crystal, space group, case, theory, remark, work function [eV]
monoclinic hafnium zirconium niobium telluride HfZrNbTe6, Cm, "isolated sheet, 2 layers", PBE+D3(BJ), -, 4.67
tetragonal hafnium tungsten oxide HfWO4, I-4m2, "(100) surface, 8.1 Å film", DFT-PBE, -, 3.45
cubic NiAsSe, P213, "(001) surface, 5.9 Å film", DFT-PBE, -, 4.82
NbWS2Se2, -, "As substituting for Se (next to 2 Nb and 1 W) in a sheet, under +1.6% of biaxial strain in its plane, 12.5% As", DFT-PBEsol, doubtful, 5.55
monoclinic PtNiSiGe, P21, "(001) surface, 14.1 Å film", PW91, -, 4.65
tetragonal W-Cu compound WCu, P4/nmm, "(100) surface, 7.9 Å film", DFT-PBEsol, -, 4.12
Pt2Mo-type VNi2, Immm, "(110) surface, 6.1 Å film", DFT (LDA), -, 4.93
tetragonal tantalum niobium carbide TaNbC2, P4/mmm, "(110) surface, 4.4 Å film", DFT-PBE, -, 3.32
monoclinic Co-Ni-Al compound CoNiAl2, P21, "(100) surface, 13.7 Å film", r2SCAN+rVV10, -, 4.67
monoclinic HfSnS2Se2, P2/m, "isolated sheet, 4 layers", MS2, -, 6.11
monoclinic CoGe, -, "(110) surface, 10.7 Å film", DFT-PBE, -, 4.69
hexagonal Ru-Ir compound RuIr, P-6m2, "(11-20) surface, 8.1 Å film", DFT-PBEsol, -, 4.85